Calculated properties

According to diffusion Monte Carlo on cohesion (with LDA's fixed nodes), K2TeI6 in P21/c has a DMC cohesive energy of 2.19 eV per atom.
At the diffusion Monte Carlo on cohesion (with LDA's fixed nodes) level, cubic SrF2 in Fm-3m shows a DMC cohesive energy of 5.43 eV per atom. Experimentally, it has a cohesive energy of 5.3 eV per atom.
According to diffusion Monte Carlo on cohesion (with LDA's fixed nodes), B2C2Mg in Cmce has a DMC cohesive energy of 5.988 eV per atom.
According to diffusion Monte Carlo on cohesion (with LDA's fixed nodes), SeSi in Cmc21 has a DMC cohesive energy of 4.00 eV per atom.
According to diffusion Monte Carlo on cohesion (with LDA's fixed nodes), NaAsTe2 in C2/c has a DMC cohesive energy of 2.59 eV per atom.
According to diffusion Monte Carlo on cohesion (with LDA's fixed nodes), barite-type BaBeF4 has a DMC cohesive energy of 5.34 eV per atom.
According to diffusion Monte Carlo on cohesion (with LDA's fixed nodes), ordered Na0.5Li0.5BNH5 in P-1 has a DMC cohesive energy of 3.46 eV per atom.
At the diffusion Monte Carlo on cohesion (with LDA's fixed nodes) level, Mg3SbN in Pm-3m shows a DMC cohesive energy of 3.12 eV per atom.
According to diffusion Monte Carlo on cohesion (with LDA's fixed nodes), Br6Na3Y in P21/c has a DMC cohesive energy of 3.583 eV per atom.
According to diffusion Monte Carlo on cohesion (with LDA's fixed nodes), double perovskite Ca2O6SbSc has a DMC cohesive energy of 5.76 eV per atom.
According to diffusion Monte Carlo on cohesion (with LDA's fixed nodes), O6Sc2Te in P321 has a DMC cohesive energy of 5.62 eV per atom.
At the diffusion Monte Carlo on cohesion (with LDA's fixed nodes) level, Ba3O6Sc2 in I4/mmm shows a DMC cohesive energy of 6.017 eV per atom.
According to diffusion Monte Carlo on cohesion (with LDA's fixed nodes), MgB2O4 in Pbcn has a DMC cohesive energy of 6.29 eV per atom.
At the diffusion Monte Carlo on cohesion (with LDA's fixed nodes) level, CaAl2Si2-type As2BaMg2 shows a DMC cohesive energy of 3.25 eV per atom.
According to diffusion Monte Carlo on cohesion (with LDA's fixed nodes), B4C in Cm has a DMC cohesive energy of 6.49 eV per atom. When B4C (R-3m) is measured, the cohesive energy is 6.26 eV per atom.
According to diffusion Monte Carlo on cohesion (with LDA's fixed nodes), cubic O3Y2 has a DMC cohesive energy of 7.34 eV per atom. Measurements on it find a cohesive energy of 6.92 eV per atom.